DFT results

Q: What does r2SCAN meta-GGA give for CoTiP (100) [No. 62] (terminated by Ti over Co)?
A: The surface energy per unit area is 2.9 J/m^2.